In-Ga-Zn oxide (amorphous, 1:2:1 metal atomic ratio), O atom (bonded to 1 Ga and 3 Zn; 3.62 Å from the defect) at interstitial H (charge +1; as a hydroxyl; nearest metals Ga at 2.4 Å, Ga at 2.4 Å, Zn at 2.4 Å, Ga at 2.7 Å and Zn at 2.8 Å)
functional: r²SCAN
remark: not checked against measurements; a learned potential made the glass; without the cell's charged background, about 0.2 eV higher per unit of positive charge; with the core hole its sign may differ
initial-state chemical shift of the O 1s binding energy from its mean in the defect-free film: -0.08 eV
O 1s binding energy shift without final-state effects, relative to the same atom in the absence of the defect: 0.18 eV

In$_2$O$_3$ in the amorphous state, O atom (bonded to 4 In; 2.69 Å from the defect) at an O vacancy (charge +2; the missing O was bonded to 4 In; nearest metals In at 2.2 Å, In at 2.4 Å, In at 2.4 Å, In at 2.7 Å and In at 4.0 Å)
functional: r²SCAN
remark: not checked against measurements; a learned potential made the glass; without the cell's charged background, about 0.2 eV higher per unit of positive charge; with the core hole its sign may differ
initial-state chemical shift of the O 1s binding energy from its mean in the defect-free film: 0.53 eV
O 1s binding energy shift without final-state effects, relative to the same atom in the absence of the defect: 0.26 eV

amorphous In-Zn oxide (In:Zn = 1:2), O atom (bonded to 1 In and 3 Zn; to 1 In and 2 Zn without the defect; 3.51 Å from the defect) at interstitial H (charge -1; as a hydroxyl; nearest metals Zn at 2.5 Å, Zn at 2.5 Å, In at 2.5 Å, Zn at 2.6 Å and Zn at 2.8 Å)
functional: r²SCAN
remark: not checked against measurements; a learned potential made the glass; metals trap two of the electrons, and in HSE06 such forms are almost never as stable as charge +1; without the cell's charged background, about 0.2 eV higher per unit of positive charge; with the core hole its sign may differ
initial-state chemical shift of the O 1s binding energy from its mean in the defect-free film: 0.05 eV
O 1s binding energy shift without final-state effects, relative to the same atom in the absence of the defect: 0.12 eV

In-Ga-Zn oxide (amorphous, 4:2:3 metal atomic ratio), O atom (bonded to 2 In and 2 Zn; 3.64 Å from the defect) at interstitial H (charge -1; as a hydroxyl; nearest metals Ga at 2.4 Å, Zn at 2.6 Å, Zn at 2.8 Å, In at 2.9 Å and Ga at 3.0 Å)
functional: r²SCAN
remark: not checked against measurements; a learned potential made the glass; metals trap two of the electrons, and in HSE06 such forms are almost never as stable as charge +1; without the cell's charged background, about 0.2 eV higher per unit of positive charge; with the core hole its sign may differ
initial-state chemical shift of the O 1s binding energy from its mean in the defect-free film: -0.34 eV
O 1s binding energy shift without final-state effects, relative to the same atom in the absence of the defect: 0.03 eV